{"compound": "P-on-Si defect in atomic layer 3 (site 1, next to 4 Si atoms) of the Si/amorphous Ti0.33Si0.67 junction, sample 4", "method": "HSE06 + spin-orbit coupling", "bulk-to-site segregation energy [eV]": -0.83, "change in electron Schottky barrier height [eV]": -0.805}
{"compound": "-2.5%-strained nickel (111) surface with adsorbed O atoms", "method": "r2SCAN (VASP, four layers)", "adsorption energy E_ads of O at 1/4 monolayer [eV]": -2.45, "E_ads(O) from 1/4 to 1/2 ML [eV]": -1.30, "differential adsorption energy of oxygen on going from 1/2 to 1 monolayer [eV]": 0.45}
{"compound": "O2 on O-covered Ru(0001) (θ_O = 1/2 ML) at a strain of +2%", "method": "r2SCAN (our DFT code, free layers: 2, k points: 12, layers: 4)", "energy barrier for O2 dissociation [eV]": 0.00, "dissociative adsorption energy of O2 [eV]": -4.08, "work function of the surface without the incoming O2 [eV]": 5.81}
{"compound": "Si0.5Ge0.5/amorphous Ti0.50(Si,Ge)0.50 interface (sample 13) with Sn in place of Si at site 1 of layer 2 (neighboring atoms: 1 Ge and 3 Si)", "method": "r2SCAN (VASP, relaxed, k points: 4, spin orbit: False)", "bulk-to-site segregation energy [eV]": 0.08, "change in electron Schottky barrier height [eV]": 0.000, "dopant-induced volume change ΔV [Å3]": 7.63}
{"compound": "C migration path Si(0)-Si(+2)-O at the SiO2-on-Si(001) interface (model A, entry 38, Si-Si spacing 2.34 Å, Si-O-Si angle 143 deg)", "method": "HSE", "formation energy with respect to the atom in crystalline silicon [eV]": 1.15, "total-energy change for the migration step [eV]": 3.55, "migration energy barrier [eV]": 3.78}
{"compound": "+0.7%-strained titanium (0001) surface with adsorbed O atoms", "method": "the mean of r2SCAN and BEEF-vdW", "adsorption energy E_ads of O at 1/4 monolayer [eV]": -6.09, "energy of surface–subsurface layer interchange in the presence of chemisorbed O [eV per atom]": 0.00}
{"compound": "S at film void site 3 (neighbors Hf ×1, Si ×5) in a-Hf0.50Si0.50/Si contact stack sample #4", "method": "r2SCAN (VASP, relaxed, k points: 4, spin orbit: False)", "bulk-to-site segregation energy [eV]": -3.03, "change in electron Schottky barrier height [eV]": -0.095, "dopant-induced volume change ΔV [Å3]": 11.2}
{"compound": "substitutional B on Si site 5 (1 Ti and 4 Si neighbours) in plane 1 of the a-Ti0.50Si0.50/Si contact (wide sample 6)", "method": "r²SCAN", "dopant-induced volume change ΔV [Å3]": -9.98, "residual energy following removal of the dopant impurity [eV]": 0.00041, "magnitude of the volume change remaining once the dopant is removed [Å3]": 0.25}
{"compound": "Si migration along the Si⁰–Si²⁺–O path at the Si(001)/SiO2 interface under +1.4% strain (model B, entry 46, Si–Si = 2.34 Å, ∠Si–O–Si = 150°)", "method": "HSE", "formation energy with respect to the atom in crystalline silicon [eV]": 4.55, "total-energy change for the migration step [eV]": -0.860, "migration energy barrier [eV]": 0.36}
{"compound": "P for Ge in the film (site 5, with 3 Ti and 2 Si as neighbours) at a contact of amorphous Ti0.33(Si,Ge)0.67 on Si0.5Ge0.5, sample 3", "method": "r2SCAN (VASP, relaxed)", "bulk-to-site segregation energy [eV]": -1.32, "change in electron Schottky barrier height [eV]": 0.01, "dopant-induced volume change ΔV [Å3]": -2.53}
{"compound": "substitutional Se on Si site 2 (5 Ti and 3 Si neighbors) in the film of the amorphous Ti0.50Si0.50/Si contact (sample 1)", "method": "HSE06 + spin-orbit coupling", "bulk-to-site segregation energy [eV]": -1.60, "change in electron Schottky barrier height [eV]": 0.055}
{"compound": "Σ19(331) boundary in copper with the atom at its small-volume site removed (2-fold cell)", "method": "r²SCAN", "excess free volume [angstrom]": 0.317, "GB resistance-area product (RA) [fΩ m²]": 0.261}
{"compound": "Sb hopping along Si⁰-Si²⁺-O at a Si(110)/SiO2 interface, model C (entry 46: Si-Si 2.36 Å, Si-O-Si 141°)", "method": "HSE06 (CP2K, on relaxed structures, arrangements: 3, test path: True)", "migration energy barrier [eV]": 0.63}
{"compound": "C-doped Cu Σ3(111) grain boundary (interstitial site 1, 5-fold supercell)", "method": "r2SCAN (CP2K, on a learned potential's structure, mesh ang: 44, transmission mesh ang: 220)", "GB resistance-area product (RA) [fΩ m²]": 0.409}
{"compound": "a Σ5(310) grain boundary in Cu with S in hole 1", "method": "r2SCAN (our DFT code, on a learned potential's structure, mesh ang: 28, transmission mesh ang: 130)", "GB resistance-area product (RA) [fΩ m²]": 0.92}
{"compound": "O-covered Zr–Hf–Zr(0001) surface under a strain of -1.3%", "method": "r2SCAN (our DFT code, free layers: 2, k points: 12, layers: 4)", "differential adsorption energy of oxygen on going from 1/2 to 1 monolayer [eV]": -5.34}